First-principles data

monoclinic InSbS (C2/m, No. 12) | r2SCAN+rVV10 | magnetic moment: 0.0 μ_B/atom
trigonal Sc₂Mg₆N (scandium magnesium nitride) (P-31m, No. 162) | r²SCAN | magnetic moment: 0.0 μ_B/atom
monoclinic Na₇Au₉S₈ (sodium gold sulfide) (C2, No. 5) | GGA-PBEsol | magnetic moment: 0.0 μ_B/atom
monoclinic GeSe (germanium monoselenide) (C2/m, No. 12) | r2SCAN+rVV10 | magnetic moment: 0.0 μ_B/atom
Si7As5 (P2/m) | r²SCAN | magnetic moment: 0.0 μ_B/atom
hexagonal Sc₂ZnB₆ (scandium zinc boride) (P6/mmm, No. 191) | GGA-PBEsol | magnetic moment: 0.0 μ_B/atom
PbGe2O6 (P321) | r²SCAN | magnetic moment: 0.0 μ_B/atom
tetragonal Na-Ba-Ca compound NaBa₃Ca₃ (I4mm, No. 107) | r²SCAN | magnetic moment: 0.1 μ_B/atom
KSnSb (P63mc) | r2SCAN+rVV10 | magnetic moment: 0.0 μ_B/atom
orthorhombic W₂MoB₃ (tungsten molybdenum boride) (Cmcm, No. 63) | vdW-DF-cx | magnetic moment: 0.0 μ_B/atom
Cr3O5 (P-1) | r2SCAN+U | magnetic moment: 0.0 μ_B/atom
tetragonal CaMgAu₄O₈ (calcium magnesium gold oxide) (I-4, No. 82) | r²SCAN | magnetic moment: 0.0 μ_B/atom